AgLi2InF6 in R3, rhombohedral by SevenNet-0 (machine-learned potential) → lowest q = 0 optical phonon frequency ν_opt (minus sign if imaginary) 58.27 1/cm
TiSnPt10P2 in I4/mmm, tetragonal by PET-MAD-S 1.6 (machine-learned potential) → lowest q = 0 optical phonon frequency ν_opt (minus sign if imaginary) 58.41 1/cm
GaBN2 in P-4m2 by optB88-vdW → lowest q = 0 optical phonon frequency ν_opt (minus sign if imaginary) 333.8 1/cm
SrGeBr6 in Fm-3m by PBEsol+D3(BJ)-ATM → lowest q = 0 optical phonon frequency ν_opt (minus sign if imaginary) -45.52 1/cm
CoPt2Ni6 in C2/m, monoclinic by SevenNet-0 (machine-learned potential) → lowest q = 0 optical phonon frequency ν_opt (minus sign if imaginary) 100.2 1/cm
Au4In3Sn2Sb in P3m1, trigonal by SevenNet-l3i5 (machine-learned potential) → lowest q = 0 optical phonon frequency ν_opt (minus sign if imaginary) 13.17 1/cm
GeC in P3m1, trigonal by PET-OMat-S (machine-learned potential) → lowest q = 0 optical phonon frequency ν_opt (minus sign if imaginary) 99.78 1/cm
TlVF6 in R-3, rhombohedral by r2SCAN → lowest q = 0 optical phonon frequency ν_opt (minus sign if imaginary) 44.58 1/cm
In2MoWN6 in R3 by PET-OMat-S (machine-learned potential) → lowest q = 0 optical phonon frequency ν_opt (minus sign if imaginary) 122.1 1/cm
Fe2Mn in Cmcm, orthorhombic by PBEsol → lowest q = 0 optical phonon frequency ν_opt (minus sign if imaginary) 141.9 1/cm
AgLiCdSiSe4 in I-4 by PET-OMat-S (machine-learned potential) → lowest q = 0 optical phonon frequency ν_opt (minus sign if imaginary) 39.65 1/cm
La3Ru2NiSn3 in P-62m, hexagonal by MACE-MPA-0 (machine-learned potential) → lowest q = 0 optical phonon frequency ν_opt (minus sign if imaginary) 60.71 1/cm